{"formula": "gaseous SiCl3(O2CH)", "case": "name: trichloro(formato)silane", "xc": "r2SCAN-D4//ωB97X-D3(BJ)", "remark": "not checked against measurements", "vertical ionization energy [eV]": 10.67, "adiabatic ionization energy [eV]": 10.23, "adiabatic electron affinity [eV]": 0.94, "anion vertical detachment energy [eV]": 3.18}
{"formula": "gaseous MnOBr", "case": "name: bromooxomanganese", "xc": "ωB97M-V//ωB97X-D3(BJ)", "remark": "not checked against measurements; spin-contaminated", "vertical ionization energy [eV]": 10.36, "adiabatic ionization energy (the cation is rearranged) [eV]": 9.49, "vertical electron affinity [eV]": 2.53, "adiabatic electron affinity [eV]": 2.68, "anion vertical detachment energy [eV]": 2.85}
{"formula": "gaseous SiMe3(NHMe)", "case": "name: trimethyl(methylamino)silane", "xc": "PBE0-D3(BJ)//ωB97X-D3(BJ)", "remark": "not checked against measurements", "vertical ionization energy [eV]": 8.31, "adiabatic ionization energy [eV]": 7.84}
{"formula": "gaseous N2H2", "case": "name: diazene", "xc": "r2SCAN-D4//ωB97X-D3(BJ)", "remark": "this method's mean absolute error is over its lab check's limit", "vertical ionization energy [eV]": 9.99}
{"formula": "gaseous Pd(CO)2", "case": "name: dicarbonylpalladium", "xc": "r2SCAN-D4//ωB97X-D3(BJ)", "remark": "not checked against measurements", "vertical ionization energy [eV]": 8.76, "adiabatic ionization energy [eV]": 8.71, "vertical electron affinity [eV]": 0.61, "adiabatic electron affinity [eV]": 0.83, "anion vertical detachment energy [eV]": 0.90}
{"formula": "gaseous HfBr(NMe2)3", "case": "name: bromotris(dimethylamido)hafnium", "xc": "r2SCAN-D4//ωB97X-D3(BJ)", "remark": "not checked against measurements", "vertical ionization energy [eV]": 7.52, "adiabatic ionization energy [eV]": 7.15}
{"formula": "gaseous Zn(SiMe3)", "case": "name: (trimethylsilyl)zinc", "xc": "CCSD(T)//ωB97X-D3(BJ)", "remark": "not checked against measurements", "vertical ionization energy [eV]": 6.27, "adiabatic ionization energy [eV]": 5.96, "vertical electron affinity [eV]": 0.62, "adiabatic electron affinity [eV]": 0.91, "anion vertical detachment energy [eV]": 1.14}
{"formula": "gaseous Rh(N2)", "case": "name: (dinitrogen)rhodium", "xc": "r2SCAN-D4//ωB97X-D3(BJ)", "remark": "not checked against measurements", "vertical ionization energy [eV]": 7.54, "adiabatic ionization energy [eV]": 7.57, "vertical electron affinity [eV]": 0.95, "adiabatic electron affinity [eV]": 1.22, "anion vertical detachment energy [eV]": 1.21}